Pd7Li in Fm-3m
functional: r2SCAN+SOC
DOS within ~0.2 eV of EF: 1.331 states/eV per atom

tetragonal Si3C in P-4m2, -0.8% (001) biaxial strain
functional: DFT-r2SCAN
DOS within ~0.2 eV of EF: 0.103 states/eV per atom
unscreened plasma energy averaged over polarisation directions: 1.547 eV
free-carrier plasma energy in the ab plane: 1.669 eV
Drude plasma frequency for light polarized along c: 1.269 eV
directionally averaged resistivity–mean free path product: 90.03 10⁻¹⁶ Ω m²
ρ0λ within the basal plane: 79.68 10⁻¹⁶ Ω m²

3R-niobium(IV) selenide in R3m, +1% (0001) biaxial strain, out-of-plane dimension fixed
functional: HSE12s
DOS within ~0.2 eV of EF: 0.803 states/eV per atom
average band velocity magnitude at EF: 2.647 10⁵ m/s

hexagonal NaCdAs in P-6m2
functional: DFT-PBEsol
DOS within ~0.2 eV of EF: 0.086 states/eV per atom
Voigt–Reuss–Hill shear modulus: 8.62 GPa
VRH-averaged elastic modulus E: 23.78 GPa
elastic constant C11: 94.69 GPa
elastic constant C12: 59.32 GPa
elastic constant C13: 4.48 GPa